Relaxed structures from a DFT study of an O vacancy near the interface of Hf0.5Zr0.5O2/SiO2 on Si(001)

They can include metastable forms and reference structures, such as a clean host or a free molecule. Learned potentials proposed many of the starting structures, and made any amorphous part.

A periodic cell (H4Hf17O129Si122Zr16, charge +1, net moment 1 μB), relaxed in r2SCAN:
288
Lattice="10.8885 0 0 0 10.8885 0 1.0861 -0.355 38.0228" pbc="T T T"
O 2.855 2.732 0.115
O 8.323 8.112 0.177
Si 4.034 3.856 0.283
Si 9.463 9.271 0.266
Si 1.597 1.733 0.412
Si 2.009 7.053 0.388
Si 4.107 9.388 0.413
Si 7.208 6.971 0.499
Si 7.514 1.802 0.572
Si 9.185 3.581 0.599
Si 0.245 8.153 1.546
Si 2.832 0.054 1.609
Si 8.487 0.023 1.716
Si 5.676 2.785 1.651
Si 3.035 5.464 1.723
Si 5.638 8.198 1.739
Si 0.108 2.769 1.846
Si 8.317 5.387 1.797
Si 4.274 1.382 2.975
Si 9.789 6.799 3
Si 1.535 9.538 2.999
Si 7.037 9.576 3.047
Si 1.564 4.16 3.071
Si 4.35 6.808 3.129
Si 9.79 1.3 3.192
Si 6.931 4.108 3.157
Si 5.633 0.032 4.384
Si 2.933 2.743 4.377
Si 8.354 2.711 4.44
Si 0.22 5.495 4.442
Si 2.918 8.194 4.386
Si 8.408 8.172 4.371
Si 5.652 5.472 4.535
Si 0.262 10.844 4.495
Si 1.611 1.379 5.792
Si 6.985 1.369 5.784
Si 4.256 4.088 5.803
Si 9.737 4.098 5.778
Si 7.063 6.843 5.808
Si 1.574 6.852 5.785
Si 4.289 9.549 5.766
Si 9.739 9.505 5.797
Si 8.366 0.004 7.117
Si 0.219 2.736 7.136
Si 5.64 2.737 7.142
Si 2.916 5.478 7.138
Si 5.667 8.198 7.141
Si 2.956 0.025 7.164
Si 8.398 5.457 7.168
Si 0.21 8.167 7.167
Si 4.317 1.388 8.531
Si 9.721 1.368 8.481
Si 1.567 4.123 8.498
Si 7.003 4.09 8.503
Si 4.298 6.817 8.497
Si 9.749 6.816 8.544
Si 1.573 9.538 8.506
Si 7.031 9.556 8.51
Si 11.061 -0.01 9.839
Si 2.957 2.792 9.848
Si 5.698 0.035 9.876
Si 8.352 2.714 9.858
Si 5.652 5.454 9.868
Si 11.104 5.451 9.892
Si 2.954 8.189 9.863
Si 8.373 8.189 9.886
Si 1.562 1.391 11.091
Si 9.69 4.09 11.203
Si 1.588 6.831 11.227
Si 6.993 6.827 11.229
Si 4.354 9.548 11.206
Si 7.032 1.367 11.297
Si 4.321 4.114 11.282
Si 9.71 9.55 11.28
Si 2.969 0.095 12.419
Si 11.059 2.666 12.456
Si 2.968 5.524 12.615
Si 8.348 5.471 12.578
Si 5.684 8.195 12.636
Si 11.115 8.185 12.591
Si 8.335 -0.024 12.715
Si 5.683 2.738 12.667
Si 1.532 4.054 13.729
Si 1.67 9.617 13.769
Si 4.286 1.323 13.947
Si 9.736 6.823 13.942
Si 9.782 1.339 13.965
Si 7.024 4.133 14.032
Si 4.257 6.933 14.052
Si 7.003 9.492 14.166
Si 2.627 2.526 15.078
Si 10.945 5.2 15.093
Si 0.564 0.196 15.19
Si 8.733 3 15.22
Si 3.287 8.782 15.237
Si 5.858 5.778 15.302
Si 5.099 10.411 15.258
Si 8.238 7.851 15.463
O 1.575 1.402 15.639
O 9.853 4.108 15.724
O 7.059 6.772 15.801
H 0.843 5.831 16.179
O 3.053 3.34 16.427
O 8.167 2.265 16.573
O 11.217 10.268 16.605
H 5.373 -0.048 16.661
O 5.098 5.391 16.699
O 2.505 8.658 16.715
O 8.926 8.11 16.951
Si 1.304 9.371 17.557
Si 2.596 3.39 17.97
O 6.512 3.653 18.021
O 10.038 5.936 18.036
Si 7.872 2.781 18.069
O 1.08 3.995 18.131
Si 5.288 4.704 18.129
Si 9.796 7.534 18.193
O 11.237 8.263 18.256
O 2.683 1.91 18.596
O 9.252 3.496 18.603
O 3.823 4.222 18.658
Si 10.528 4.531 18.688
O 1.989 10.258 18.736
O 7.454 1.553 19.013
O 5.826 5.709 19.293
Si 2.078 0.768 19.541
O 8.999 7.787 19.623
O 0.571 1.273 19.914
O 6.635 10.126 20.01
Si 7.524 0.585 20.282
O 10.754 4.806 20.276
O 9.116 0.265 20.473
Si 6.297 5.28 20.774
O 2.938 0.62 20.906
O 7.751 4.587 20.965
Si 10.387 1.039 21.068
Si 9.199 8.03 21.21
Hf 5.973 8.846 21.323
O 5.265 4.204 21.448
O 6.342 6.715 21.533
O 10.378 8.976 21.602
O 7.083 1.248 21.685
Zr 9.557 4.45 21.737
O 3.222 5.779 21.725
O 10.027 2.441 21.897
O 4.121 8.265 21.911
O 7.854 8.613 22.04
O 9.322 6.607 22.06
Si 3.888 4.398 22.235
O 2.837 3.18 22.25
O 1.516 7.664 22.256
O 11.028 0.314 22.373
Si 3.008 7.212 22.43
O 5.382 10.315 22.612
Hf 3.179 1.032 22.811
Zr 0.669 9.254 23.177
O 2.578 9.981 23.329
Zr 7.601 6.71 23.355
Hf 6.596 0.874 23.57
O 4.914 1.966 23.629
O 1.623 1.793 23.798
O 3.897 4.624 23.89
O 8.974 4.846 23.869
O 6.546 5.057 23.864
Hf 10.454 1.579 23.973
O 8.431 1.993 24.027
O 3.367 7.237 24.095
O 5.892 7.647 24.092
Zr 4.445 9.225 24.183
Hf 1.946 3.777 24.26
O 10.622 -0.226 24.788
Zr 10.405 6.043 24.833
O 11.444 7.867 24.76
O 8.721 7.452 24.865
O 6.281 10.167 24.924
Hf 5.073 5.947 25.037
O 3.75 0.329 25.127
Zr 7.554 3.622 25.067
O 11.025 3.148 25.275
O 1.437 5.511 25.297
O 6.616 1.696 25.588
Zr 4.598 2.199 25.822
O 2.737 3.038 25.945
O 5.622 4.038 25.949
Hf 2.169 7.337 26.043
O 3.725 8.762 26.104
O 6.712 6.284 26.383
O 3.758 6.023 26.536
O 8.649 9.741 26.599
O 9.818 5.967 26.674
Hf 10.548 10.454 26.839
Zr 6.844 10.628 26.822
O 1.485 0.798 26.898
Hf 8.298 7.593 26.89
O 1.283 9.131 26.932
O 8.028 3.753 26.962
Zr 3.036 10.467 26.992
O 9.954 1.489 27.094
Hf 0.924 2.719 27.229
O 4.759 0.845 27.409
O 6.54 8.78 27.632
Zr 6.507 4.911 27.95
O 1.877 6.848 28.063
O 9.959 7.897 28.126
O 7.317 1.125 28.244
O 10.407 3.922 28.273
O 4.923 3.605 28.441
O 2.258 3.744 28.373
Hf 8.892 2.5 28.476
Zr 3.352 5.466 28.552
O 8.032 6.171 28.61
Hf 9.964 5.848 28.876
O 5.212 6.382 28.907
O 10.616 10.331 28.922
O 2.784 9.691 28.963
Zr 11.716 8.507 29.061
Zr 5.631 1.859 29.287
O 0.913 1.86 29.404
O 7.309 3.465 29.471
Hf 5.774 8.314 29.477
O 5.432 10.456 29.725
O 3.736 1.486 29.941
O 11.107 6.912 30.203
Hf 2.354 2.943 30.282
O 9.269 1.879 30.356
O 2.912 5.071 30.435
O 7.381 8.171 30.461
Hf 3.627 10.352 30.608
Zr 10.892 0.478 30.678
O 9.552 4.688 30.801
O 4.42 8.459 30.972
O 0.894 9.354 30.975
O 5.838 2.517 31.321
Zr 7.92 3.251 31.51
O 1.974 0.86 31.668
O 1.04 3.674 31.712
Si 10.577 4.504 32.033
Si 7.717 8.394 32.029
O 3.49 3.348 32.147
O 7.072 4.959 32.148
O 2.403 7.206 32.338
O 9.182 7.835 32.275
Hf 11.173 7.86 32.252
O 9.882 0.113 32.383
O 7.477 9.949 32.375
Si 4.83 2.59 32.605
Zr 2.521 5.17 32.572
O 7.786 1.694 32.709
O 11.229 5.807 32.714
O 3.206 9.831 32.763
O 6.506 7.602 32.861
Si 8.4 0.239 33.021
O 4.278 1.095 32.956
O 4.732 5.948 33.043
Si 2.756 0.472 33.071
O 9.746 3.595 33.129
Hf 4.061 7.95 33.059
Si 6.38 5.948 33.195
O 5.439 3.318 33.926
O 11.193 8.727 34.019
O 1.928 0.778 34.383
O 2.436 5.215 34.52
O 8.237 0.059 34.636
O 7.192 5.828 34.596
Si 9.979 3.436 34.802
O 3.406 7.627 34.9
O 11.507 2.881 35.121
O 8.78 2.504 35.309
O 9.64 4.913 35.347
O 9.255 7.469 35.313
O 3.481 2.546 35.385
Si 1.954 1.955 35.518
Si 5.109 2.805 35.464
Si 2.436 6.471 35.55
Si 10.745 8.15 35.458
O 6.191 1.575 35.601
Si 8.491 6.06 35.565
Si 7.802 1.244 35.651
O 11.814 6.988 35.81
O 5.437 3.821 36.693
O 10.806 9.238 36.684
O 1.866 1.272 36.98
O 2.868 5.901 37.001
O 8.161 0.796 37.144
O 7.876 5.992 37.06
H 5.839 9.602 37.221
H 10.746 3.639 37.283
O 4.11 7.897 37.954

A periodic cell (H4Hf17O129Si122Zr16, charge +2), relaxed in r2SCAN:
288
Lattice="10.8885 0 0 0 10.8885 0 1.0861 -0.355 38.0228" pbc="T T T"
O 2.852 2.726 0.096
O 8.319 8.101 0.16
Si 4.033 3.847 0.288
Si 9.46 9.26 0.272
Si 1.601 1.723 0.42
Si 2.005 7.045 0.407
Si 4.098 9.376 0.407
Si 7.211 6.96 0.507
Si 7.515 1.792 0.576
Si 9.183 3.574 0.597
Si 2.833 0.046 1.611
Si 5.675 2.777 1.65
Si 0.241 8.149 1.555
Si 8.486 0.016 1.72
Si 3.038 5.457 1.731
Si 5.634 8.194 1.733
Si 0.107 2.766 1.843
Si 8.321 5.381 1.801
Si 4.27 1.381 2.977
Si 9.785 6.797 3.007
Si 1.531 9.539 3.004
Si 7.03 9.574 3.046
Si 1.559 4.16 3.073
Si 4.349 6.809 3.131
Si 9.788 1.301 3.192
Si 6.928 4.105 3.157
Si 5.631 0.035 4.385
Si 2.929 2.745 4.377
Si 8.351 2.713 4.441
Si 0.219 5.498 4.446
Si 2.916 8.197 4.388
Si 8.402 8.174 4.372
Si 0.26 -0.04 4.497
Si 5.652 5.475 4.535
Si 1.606 1.387 5.793
Si 6.979 1.376 5.785
Si 4.25 4.096 5.801
Si 9.732 4.105 5.779
Si 7.057 6.849 5.809
Si 1.569 6.86 5.787
Si 9.732 9.512 5.796
Si 4.284 9.556 5.767
Si 8.361 0.014 7.117
Si 0.214 2.746 7.137
Si 5.634 2.748 7.139
Si 2.912 5.489 7.138
Si 5.662 8.208 7.141
Si 2.951 0.036 7.164
Si 8.393 5.468 7.168
Si 0.204 8.179 7.166
Si 4.308 1.405 8.53
Si 9.713 1.382 8.48
Si 1.56 4.137 8.497
Si 6.995 4.104 8.5
Si 4.291 6.832 8.497
Si 9.741 6.832 8.543
Si 1.564 9.554 8.504
Si 7.024 9.57 8.509
Si 11.055 0.008 9.84
Si 5.692 0.056 9.871
Si 8.343 2.731 9.854
Si 2.947 2.808 9.85
Si 5.646 5.471 9.865
Si 11.096 5.469 9.888
Si 2.946 8.208 9.859
Si 8.368 8.209 9.886
Si 1.547 1.413 11.098
Si 9.68 4.11 11.196
Si 6.985 6.847 11.224
Si 1.577 6.854 11.22
Si 4.342 9.577 11.196
Si 7.024 1.389 11.295
Si 4.314 4.134 11.28
Si 9.702 9.575 11.282
Si 2.96 0.122 12.421
Si 11.04 2.691 12.461
Si 2.957 5.549 12.603
Si 8.342 5.492 12.571
Si 5.674 8.228 12.617
Si 11.107 8.211 12.588
Si 8.328 0.006 12.718
Si 5.677 2.76 12.667
Si 1.517 4.087 13.72
Si 1.656 9.646 13.771
Si 4.277 1.354 13.95
Si 9.727 6.849 13.934
Si 9.761 1.375 13.985
Si 7.021 4.159 14.031
Si 4.244 6.972 14.024
Si 6.988 9.521 14.155
Si 2.61 2.562 15.067
Si 10.941 5.239 15.095
Si 0.554 0.232 15.188
Si 8.729 3.05 15.249
Si 3.278 8.811 15.232
Si 5.846 5.82 15.259
Si 5.088 10.438 15.256
Si 8.22 7.877 15.441
O 1.567 1.436 15.642
O 9.855 4.154 15.753
O 7.043 6.799 15.807
H 0.837 5.871 16.184
O 3.009 3.398 16.416
O 8.179 2.364 16.643
O 5.038 5.431 16.636
O 11.216 10.312 16.614
H 5.367 -0.03 16.662
O 2.503 8.688 16.721
O 8.921 8.146 16.93
Si 1.305 9.411 17.552
Si 2.595 3.436 17.963
O 6.563 3.862 18.048
Si 7.873 2.918 18.116
Si 5.256 4.814 18.083
O 10.038 5.997 18.082
O 1.095 4.065 18.202
Si 9.787 7.599 18.177
O 11.227 8.32 18.272
O 2.68 1.952 18.581
O 3.833 4.252 18.645
O 9.272 3.567 18.719
Si 10.553 4.612 18.741
O 1.991 10.291 18.744
O 7.387 1.73 19.082
O 5.68 5.899 19.236
Si 2.078 0.811 19.521
O 8.966 7.884 19.6
O 0.576 1.322 19.91
O 6.57 10.265 19.978
Si 7.492 0.694 20.286
O 10.748 4.901 20.35
O 9.088 0.358 20.44
Si 6.184 5.427 20.686
O 7.622 4.691 20.769
O 2.956 0.675 20.887
Si 10.37 1.114 21.043
Si 9.112 8.1 21.184
Hf 5.864 8.968 21.244
O 5.211 4.323 21.396
O 6.253 6.827 21.504
Zr 9.353 4.481 21.602
O 7.077 1.3 21.724
O 3.111 5.829 21.737
O 10.263 9.023 21.695
O 10.026 2.516 21.884
O 4.053 8.323 21.855
O 9.174 6.654 22.02
O 7.748 8.726 21.982
Si 3.857 4.482 22.216
O 1.458 7.752 22.238
O 11.006 0.372 22.349
O 2.851 3.226 22.289
Si 2.948 7.284 22.41
O 5.291 10.396 22.609
Hf 3.254 1.068 22.774
Zr 11.531 9.333 23.179
Zr 7.495 6.929 23.32
O 2.578 10.054 23.361
Hf 6.578 0.892 23.595
O 4.932 1.998 23.694
O 1.675 1.784 23.784
O 9.32 4.67 23.756
Hf 10.491 1.63 23.949
O 3.975 4.697 23.858
O 6.757 5.157 23.866
O 8.45 1.98 24.036
O 3.312 7.318 24.068
O 5.815 7.687 24.131
Zr 4.398 9.292 24.218
Hf 2.106 3.704 24.364
O 10.637 -0.17 24.782
Zr 10.329 6.107 24.84
O 11.393 7.921 24.76
O 8.659 7.425 24.889
O 6.332 10.145 24.895
Zr 7.635 3.608 25.035
O 1.398 5.528 25.008
Hf 5.105 5.941 25.065
O 3.834 0.308 25.249
O 11.151 3.121 25.297
O 6.674 1.674 25.642
O 5.703 4.052 25.854
O 2.859 3.023 25.994
Hf 2.143 7.336 25.961
Zr 4.732 2.178 26.092
O 3.709 8.701 26.122
O 6.682 6.276 26.436
O 3.689 5.952 26.476
O 8.705 9.665 26.608
O 9.836 5.965 26.677
Hf 10.575 10.457 26.827
Zr 6.887 10.568 26.811
O 1.545 0.773 26.931
O 8.083 3.726 26.933
O 1.275 9.104 26.937
Hf 8.283 7.556 26.962
Zr 3.067 10.403 27.043
O 10.006 1.491 27.102
Hf 0.964 2.676 27.281
O 4.907 0.584 27.493
O 6.564 8.736 27.676
Zr 6.511 4.802 27.913
O 1.801 6.814 27.995
O 5.101 3.164 28.097
O 9.911 7.837 28.226
O 7.436 1.008 28.269
O 10.452 3.907 28.284
O 2.363 3.699 28.375
Hf 8.922 2.468 28.495
Zr 3.246 5.518 28.55
O 8.019 6.074 28.607
Hf 9.965 5.803 28.937
O 5.176 6.247 28.873
O 10.631 10.313 28.916
O 2.808 9.597 28.992
Zr 11.69 8.483 29.075
Zr 5.728 1.64 29.347
O 0.952 1.839 29.402
O 7.315 3.402 29.468
Hf 5.766 8.208 29.501
O 5.488 10.371 29.843
O 3.769 1.407 29.919
O 11.173 6.849 30.212
Hf 2.406 2.891 30.304
O 9.314 1.868 30.364
O 2.958 5.016 30.431
O 7.362 8.052 30.483
Hf 3.637 10.283 30.643
Zr 10.913 0.45 30.695
O 9.562 4.667 30.806
O 4.404 8.362 30.967
O 11.77 9.318 30.983
O 5.837 2.491 31.316
Zr 7.926 3.224 31.527
O 2.001 0.815 31.666
O 1.055 3.636 31.693
Si 10.593 4.46 32.038
Si 7.73 8.323 32.042
O 7.075 4.928 32.148
O 3.496 3.292 32.164
O 9.2 7.763 32.257
Hf 11.193 7.813 32.28
O 9.896 0.089 32.382
O 2.414 7.159 32.362
O 7.514 9.887 32.352
Si 4.846 2.545 32.619
Zr 2.534 5.124 32.601
O 7.78 1.635 32.671
O 11.246 5.757 32.726
O 3.22 9.783 32.762
O 4.303 1.04 32.949
O 6.514 7.558 32.891
Si 8.408 0.192 33.019
Si 2.777 0.43 33.084
O 9.749 3.55 33.116
O 4.738 5.901 33.056
Hf 4.075 7.898 33.095
Si 6.387 5.899 33.218
O 5.457 3.281 33.928
O 11.184 8.704 34.02
O 1.94 0.737 34.384
O 2.447 5.178 34.534
O 8.226 0.022 34.627
O 7.2 5.771 34.608
Si 9.983 3.396 34.804
O 3.41 7.585 34.914
O 11.514 2.841 35.1
O 8.775 2.464 35.28
O 9.648 4.877 35.334
O 9.254 7.433 35.3
O 3.488 2.513 35.363
Si 1.962 1.921 35.522
Si 5.114 2.775 35.476
Si 10.737 8.124 35.467
O 6.191 1.539 35.6
Si 8.5 6.021 35.578
Si 2.431 6.435 35.574
Si 7.801 1.208 35.655
O 11.807 6.955 35.79
O 5.441 3.802 36.687
O 10.809 9.216 36.681
O 1.871 1.248 36.979
O 2.853 5.876 37.022
O 8.175 0.773 37.143
O 7.888 5.961 37.068
H 5.822 9.589 37.208
H 10.733 3.624 37.273
O 4.1 7.884 37.944

A periodic cell (H4Hf17O129Si122Zr16), relaxed in r2SCAN:
288
Lattice="10.8885 0 0 0 10.8885 0 1.0861 -0.355 38.0228" pbc="T T T"
O 2.856 2.746 0.143
O 8.321 8.128 0.199
Si 4.035 3.872 0.283
Si 9.463 9.286 0.262
Si 1.595 1.747 0.417
Si 2.008 7.066 0.386
Si 4.109 9.404 0.421
Si 7.205 6.985 0.498
Si 7.513 1.812 0.571
Si 9.186 3.592 0.604
Si 0.244 8.166 1.544
Si 2.831 0.068 1.615
Si 8.488 0.035 1.716
Si 5.677 2.798 1.652
Si 3.034 5.477 1.724
Si 5.638 8.21 1.745
Si 8.314 5.398 1.797
Si 0.105 2.778 1.855
Si 4.275 1.394 2.977
Si 9.789 6.809 2.999
Si 1.533 9.547 3.002
Si 7.038 9.588 3.049
Si 1.565 4.172 3.073
Si 4.347 6.819 3.132
Si 9.787 1.309 3.197
Si 6.931 4.118 3.16
Si 5.632 0.041 4.386
Si 8.351 2.72 4.444
Si 2.932 2.752 4.379
Si 0.217 5.504 4.443
Si 2.915 8.203 4.389
Si 8.407 8.18 4.371
Si 0.26 -0.038 4.497
Si 5.649 5.481 4.537
Si 1.61 1.386 5.793
Si 6.982 1.376 5.787
Si 4.254 4.095 5.805
Si 9.736 4.105 5.779
Si 7.061 6.85 5.809
Si 1.57 6.859 5.787
Si 9.737 9.51 5.8
Si 4.288 9.557 5.767
Si 8.362 0.008 7.119
Si 0.216 2.741 7.137
Si 5.636 2.743 7.145
Si 2.911 5.483 7.14
Si 5.664 8.203 7.142
Si 2.953 0.031 7.166
Si 8.395 5.463 7.169
Si 0.207 8.172 7.17
Si 4.313 1.393 8.534
Si 9.719 1.37 8.481
Si 1.563 4.125 8.5
Si 7.001 4.094 8.504
Si 4.295 6.821 8.497
Si 9.745 6.819 8.546
Si 1.571 9.542 8.507
Si 7.027 9.559 8.512
Si 11.058 -0.008 9.841
Si 5.692 0.037 9.878
Si 8.348 2.713 9.857
Si 2.95 2.793 9.852
Si 5.647 5.456 9.867
Si 11.098 5.451 9.894
Si 2.951 8.191 9.863
Si 8.37 8.191 9.888
Si 1.556 1.391 11.099
Si 9.687 4.083 11.204
Si 1.585 6.832 11.224
Si 6.989 6.827 11.227
Si 4.348 9.551 11.207
Si 7.029 1.367 11.298
Si 4.317 4.116 11.283
Si 9.708 9.552 11.282
Si 2.96 0.092 12.426
Si 11.053 2.662 12.468
Si 2.962 5.527 12.614
Si 8.34 5.462 12.57
Si 5.679 8.197 12.632
Si 11.112 8.183 12.59
Si 8.332 -0.024 12.717
Si 5.677 2.736 12.667
Si 1.532 4.055 13.732
Si 1.662 9.611 13.778
Si 4.282 1.321 13.948
Si 9.732 6.81 13.924
Si 9.774 1.333 13.98
Si 7.017 4.13 14.032
Si 4.252 6.939 14.046
Si 7.002 9.487 14.162
Si 2.624 2.526 15.083
Si 10.94 5.198 15.094
Si 0.557 0.184 15.208
Si 8.721 2.997 15.231
Si 3.287 8.786 15.246
Si 5.844 5.776 15.294
Si 5.102 10.41 15.257
Si 8.239 7.834 15.445
O 1.566 1.4 15.617
O 9.846 4.107 15.712
O 7.049 6.767 15.79
H 0.835 5.835 16.177
O 3.034 3.325 16.435
O 8.152 2.276 16.583
O 11.237 10.274 16.629
H 5.381 -0.046 16.657
O 5.058 5.391 16.672
O 2.52 8.669 16.723
O 8.962 8.083 16.904
Si 1.323 9.375 17.592
Si 2.593 3.351 17.991
O 6.537 3.729 17.997
O 10.057 5.915 18.04
Si 7.859 2.798 18.086
Si 5.267 4.723 18.114
O 1.085 3.978 18.154
Si 9.81 7.516 18.174
O 11.251 8.243 18.24
O 2.683 1.87 18.595
O 9.265 3.472 18.609
O 3.826 4.191 18.649
Si 10.538 4.516 18.723
O 2.01 10.238 18.774
O 7.375 1.581 19.006
O 5.739 5.768 19.266
Si 2.133 0.744 19.613
O 8.966 7.796 19.556
O 6.635 10.086 19.922
O 0.633 1.245 19.995
Si 7.551 0.525 20.207
O 9.161 0.242 20.257
O 10.738 4.789 20.311
Si 6.254 5.308 20.728
O 7.684 4.548 20.761
O 3.02 0.613 20.941
Si 10.346 1.004 21.044
Si 9.185 8.012 21.149
Hf 5.955 8.838 21.276
O 5.281 4.212 21.435
O 6.357 6.714 21.514
O 10.432 8.866 21.526
O 7.224 1.119 21.66
Zr 9.396 4.391 21.657
O 9.982 2.424 21.829
O 3.23 5.726 21.791
O 4.107 8.22 21.872
O 9.22 6.565 21.954
O 7.864 8.644 21.987
O 2.88 3.158 22.271
Si 3.935 4.362 22.284
O 1.504 7.577 22.307
O 10.798 0.218 22.387
Si 3.014 7.175 22.451
O 5.419 10.256 22.579
Hf 3.265 1.068 22.906
Zr 0.663 9.217 23.168
O 2.547 9.934 23.3
Zr 7.624 6.798 23.359
Hf 6.692 0.792 23.546
O 5.126 1.948 23.453
O 1.518 1.733 23.662
O 9.264 4.743 23.756
O 4.049 4.55 23.932
O 6.735 5.082 23.919
Hf 10.429 1.526 23.993
O 8.44 1.984 23.995
O 3.406 7.219 24.103
O 5.909 7.642 24.066
Zr 4.427 9.219 24.152
Hf 2.094 3.543 24.34
O 11.44 7.841 24.776
O 10.63 10.62 24.816
Zr 10.449 5.996 24.923
O 8.749 7.416 24.891
O 6.262 10.129 24.921
O 3.762 0.326 24.993
Zr 7.569 3.545 25.096
Hf 5.128 5.941 25.066
O 1.487 5.489 25.199
O 11.043 3.077 25.304
Zr 4.506 2.291 25.55
O 6.628 1.677 25.55
O 5.676 4.069 26.003
Hf 2.195 7.334 26.029
O 3.72 8.784 26.081
O 2.68 3.027 26.19
O 6.7 6.352 26.425
O 3.79 6.031 26.543
O 8.606 9.761 26.606
O 9.837 5.954 26.73
Zr 6.756 -0.207 26.804
O 1.445 0.779 26.914
Hf 8.279 7.648 26.924
O 1.276 9.122 26.929
Hf 10.524 10.425 26.854
Zr 3.054 10.529 26.939
O 8.05 3.771 26.967
O 9.919 1.465 27.125
Hf 0.903 2.711 27.277
O 4.745 0.844 27.354
O 6.525 8.815 27.651
Zr 6.495 4.941 27.957
O 1.882 6.851 28.049
O 9.962 7.925 28.124
O 7.272 1.148 28.254
O 10.362 3.92 28.318
Hf 8.863 2.495 28.475
O 4.867 3.716 28.525
O 2.141 3.843 28.483
Zr 3.366 5.475 28.575
O 8.032 6.2 28.628
Hf 9.956 5.857 28.893
O 5.216 6.431 28.922
O 2.797 9.704 28.917
O 10.616 10.326 28.95
Zr 0.86 8.516 29.036
Zr 5.564 1.892 29.218
O 0.912 1.858 29.433
O 7.282 3.485 29.462
Hf 5.757 8.356 29.477
O 5.391 10.487 29.737
O 3.697 1.506 29.932
O 11.111 6.939 30.211
Hf 2.34 2.976 30.308
O 9.253 1.894 30.369
O 2.953 5.131 30.486
O 7.372 8.216 30.459
Hf 3.579 10.365 30.588
Zr 10.888 0.486 30.675
O 9.53 4.714 30.832
O 4.394 8.482 30.985
O 0.964 9.375 30.969
O 5.821 2.52 31.31
Zr 7.893 3.255 31.485
O 1.968 0.884 31.694
O 1.03 3.717 31.728
Si 7.715 8.426 32.022
Si 10.56 4.537 32.056
O 3.479 3.365 32.172
O 7.064 4.967 32.157
Hf 11.181 7.89 32.229
O 9.186 7.881 32.268
O 9.875 0.114 32.389
O 2.393 7.235 32.366
O 7.458 9.973 32.394
Si 4.828 2.606 32.601
Zr 2.514 5.198 32.568
O 7.786 1.721 32.73
O 11.214 5.844 32.731
O 3.207 9.853 32.789
O 6.515 7.619 32.859
Si 8.395 0.261 33.022
O 4.278 1.123 32.995
Si 2.76 0.493 33.084
O 4.733 5.975 33.061
Hf 4.062 7.979 33.052
O 9.753 3.617 33.16
Si 6.38 5.969 33.191
O 5.439 3.336 33.928
O 11.197 8.744 34.019
O 1.93 0.798 34.402
O 2.437 5.233 34.532
O 8.244 0.08 34.644
O 7.198 5.848 34.598
Si 9.982 3.458 34.817
O 3.416 7.654 34.915
O 11.509 2.902 35.153
O 8.789 2.526 35.344
O 9.261 7.487 35.328
O 3.484 2.567 35.416
O 9.643 4.93 35.382
Si 10.754 8.167 35.45
Si 1.957 1.976 35.527
Si 5.111 2.825 35.459
Si 2.445 6.495 35.545
O 6.195 1.598 35.616
Si 8.492 6.079 35.565
Si 7.806 1.264 35.652
O 11.824 7.016 35.833
O 5.438 3.836 36.7
O 10.8 9.256 36.688
O 1.866 1.289 36.994
O 2.872 5.918 37.005
O 7.867 6.018 37.064
O 8.155 0.804 37.152
H 5.844 9.619 37.232
H 10.762 3.658 37.299
O 4.112 7.913 37.971
